Calculations on the reaction [C4H9S]* + HfCl4 → Cl* + [C4H9S]HfCl3 at a full inhibitor layer of butanethiol (bound by BuSH + OH* → C4H9S* + H2O; 5.2 per nm²) on amorphous InGaZnO4 with 6.9 OH per nm² (1.16 nm² cell) with rev-vdW-DF2//r²SCAN+rVV10 (remark: not checked against measurements; from a constrained structure, not a true saddle; one patch of a glass that a learned potential made; the slab has a lower form) yield a transition-state energy referenced to the reactants at infinite separation of 0.02 eV and a reaction barrier from the adsorbed state of 0.22 eV. With GGA-PBEsol, we obtain for the band of the O-H stretch of hydrogen-bonded OH bonded to Si (one mode per cell) at the reacting site after the step O-H* + SiPh(OMe)3 → O-SiPh(OMe)2* + MeOH on a-SiO2 terminated by OH at an areal density of 4.1 nm⁻² (1.5 nm² surface cell) (remark: not checked against measurements; one small patch, and a learned potential made the glass; the product may have lower forms) an IIR per cell (E ⊥ surface) of 270 km/mol.